DFT results

1. ordered Ga0.5Al0.5N [R-3m]: HSE06@PBE calculated bandgap energy 3.63 eV
2. ScGaN2 [P-4m2], on the lattice of ScAlN2: HSE06 calculated bandgap energy 3.36 eV
3. ordered Sc0.5Al0.5N [P3m1]: GW (G₀W₀@PBEsol) calculated bandgap energy 4.31 eV
4. w-BN, at 8 GPa: HSE06@PBE calculated bandgap energy 6.54 eV; vs experimental value: BN (hexagonal, P63/mmc) at ambient pressure: band gap = 6.5 eV (approximate value)
5. Hf2ZrC2N [P3m1]: PBE calculated bandgap energy 0.00 eV
6. antifluorite Rb2Se [Fm-3m], +1.5% biaxial strain in the (001) plane: PBEsol calculated bandgap energy 1.77 eV
7. berndtite (SnS2) [P-3m1], -1.5% biaxial strain in the (0001) plane, other dimensions held: B3LYP calculated bandgap energy 2.51 eV; vs experimental value: unstrained SnS2 (hexagonal, P-3m1): band gap = 2.3 eV
8. B1 KF: PBEsol calculated bandgap energy 6.13 eV; vs experimental value: band gap = 10.7 eV (rocksalt)